Calculated properties

WC predicts that BiTaO4(010) surface in Cm, monoclinic (7.9 Å film) has an E_vac − E_VBM of 6.33 eV. HISS+SOC gives CsZnAs(11-20) surface in P-6m2, hexagonal (6.3 Å film) an E_vac − E_VBM of 3.93 eV. DFT (LDA) predicts that HfZrSn2S8(100) surface in I-4m2, tetragonal (4.2 Å film) has an E_vac − E_VBM of 5.87 eV. hybrid DFT (HSE06) gives SrCu2SiS4(100) surface in I-42m, tetragonal (12.3 Å film) an E_vac − E_VBM of 5.60 eV. DFT (PBEsol) predicts that UBi2O6(10-11) surface in P-3m1, trigonal (9.5 Å film) has an E_vac − E_VBM of 6.09 eV. DFT (r2SCAN) predicts that CdHg2S3(010) surface in Cc, monoclinic (18.6 Å film) has an E_vac − E_VBM of 5.84 eV. r2SCAN+D3(BJ)-ATM predicts that ZnSiO3(010) surface in Pnc2, orthorhombic (7.2 Å film) has an E_vac − E_VBM of 6.96 eV. TASK gives SrGaSiH(11-20) surface in P3m1, trigonal (4.2 Å film) an E_vac − E_VBM of 3.71 eV. HISS gives the point defect v_Se^{×} (site 6 of 6) in a sheet of PdCo2Ta4Se12 (38-atom cell) an E_vac − E_VBM of 5.72 eV. hybrid DFT (HSE06) predicts that the (110) surface of Cs2RbAsF6 in Fm-3m (6.6 Å film) has an E_vac − E_VBM of 6.06 eV. MS1 predicts that the (11-20) surface of YCuS2 in P3m1 (5.8 Å film) has an E_vac − E_VBM of 4.44 eV. mBEEF predicts that the (100) surface of PbSnSe2 in P4/nmm (8.5 Å film) has an E_vac − E_VBM of 4.69 eV. r2SCAN+D3(BJ) gives a nanosheet of Ga4TeSeS2 in Pm, monoclinic (2 layers) (remark: doubtful) an E_vac − E_VBM of 5.33 eV. DFT (r2SCAN) gives KTlAu2Te2(11-20) surface in P-3m1, trigonal (7.0 Å film) an E_vac − E_VBM of 4.67 eV. hybrid DFT (HSE06) predicts that a nanosheet of Mo5S7SeTe2 (remark: doubtful) has an E_vac − E_VBM of 5.90 eV. DFT (r2SCAN) gives BaMg2Zn2Ge2(11-20) surface in R-3m, rhombohedral (4.5 Å film) an E_vac − E_VBM of 3.46 eV. hybrid DFT (HSE06) predicts that HgIn2PbCl4(010) surface in C2/m, monoclinic (8.7 Å film) has an E_vac − E_VBM of 5.72 eV. PBEsol+D3(BJ) predicts that BaSrTe2(11-20) surface in R3m, rhombohedral (7.0 Å film) has an E_vac − E_VBM of 3.76 eV. GAM gives RbCaCO3F(11-20) surface in P-6m2, hexagonal (12.8 Å film) an E_vac − E_VBM of 5.36 eV. DFT (r2SCAN) predicts that RuWO5(110) surface in Amm2, orthorhombic (5.4 Å film) has an E_vac − E_VBM of 6.62 eV. HISS predicts that SrSbS2I(110) surface in P21/m, monoclinic (12.6 Å film) has an E_vac − E_VBM of 6.74 eV. DFT (LDA) predicts that In2GaAl2As5(010) surface in Imm2, orthorhombic (8.3 Å film) has an E_vac − E_VBM of 5.19 eV. optB88-vdW gives Ba2TiSe4(100) surface in I4/mmm, tetragonal (7.4 Å film) (remark: doubtful: the cell's symmetry or starting geometry may have kept it from a lower structure) an E_vac − E_VBM of 4.36 eV. PBEsol+D3(BJ) predicts that GaAl4AsSb4(11-20) surface in R3m, rhombohedral (8.6 Å film) has an E_vac − E_VBM of 4.80 eV.